Ca$_{2}$Ni$_{3}$RhSb$_{4}$ (space group No. 115) | DFT-r2SCAN | Ni 3d orbital occupancy per atom: 9.0 | mean energy of the filled nickel 3d states measured from the Fermi level: -1.95 eV | Rh 4d orbital occupancy per atom: 8.6 | mean energy of the filled rhodium 4d states measured from the Fermi level: -2.55 eV | Sb 5s orbital occupancy per atom: 1.7 | mean energy of the filled antimony 5s states measured from the Fermi level: -10.03 eV